zirconium oxide (ZrO2) [Pca2_1], barium at the zirconium position, optimal growth conditions for forming the defect
functional: r²SCAN with HSE06 band edges
defect formation energy E^f for a mid-gap Fermi level: 2.53 eV